Simulation summary

formula, space group, case, functional, mean distance to the nearest neighbour [Å], distance between the film's outermost nuclei [Å], shortest distance between two atoms [Å]
Ag6ZnGa5, C2/m, "(010) surface, 13.1 Å film", r2SCAN, 2.743, 11.69, 2.653